- wurtzite GaN (space group P63mc), interstitial Ni, charge +2, 2 unpaired electrons: PBEsol nearest-neighbor Ni–N distance (3 N atoms) 2.04 angstrom, Ni–N bond-stretching force constant (3 nearest N neighbours) 5.2 eV/Å², nearest-neighbor Ni–Ga distance (3 Ga atoms) 2.28 angstrom, Ni–Ga bond-stretching force constant (3 nearest Ga neighbours) 9.0 eV/Å², distance from Ni to each of its 4th through 6th closest N neighbors 2.42 angstrom, k_stretch(Ni–N) for the 4th–6th nearest N -0.4 eV/Å²